At the DFT-r2SCAN level, the (001) surface plane of NiSi (space group #62) (MnP-type structure, axes b < a < c, 16.7 Å slab, relaxed in the 1×1 cell, cut between atomic planes 0.93 Å apart, with Si outermost on both sides) shows a workfunction of 4.55 eV. When NiSi (Pnma) is measured, the work function is 4.7 eV.